a-InGaZnO4 obtained at a quenching rate of 270 K ps⁻¹, O atom (bonded to 2 Ga and 2 Zn; 3.95 Å from the defect) at an O vacancy (charge 0; the missing O was bonded to 2 In, 1 Ga and 1 Zn; nearest metals Zn at 1.8 Å, In at 1.9 Å, In at 2.7 Å, Ga at 3.3 Å and Ga at 3.5 Å) / LAK on r2SCAN geometries (remark: such values missed their lab check; a learned potential made the glass; includes a lasting rearrangement of the glass; the sign means little, as η is near 1) / ¹⁷O quadrupole coupling C_Q (eQV_zz/h): 2.76 MHz